Simulation summary

PBEsol gives Y2AlCoIr2 (C2/m) an enthalpy of formation of -0.73 eV atom⁻¹.

PET-MAD-S 1.6 (machine-learned potential) predicts that BiLi9Sb2 (Immm, no. 71) has an enthalpy of formation of -0.70 eV atom⁻¹.